DFT results

Task: estimate the r²SCAN result for TaAs2 (C2/m).
Answer: mean distance from Ta to its 11 nearest neighbours 2.862 Å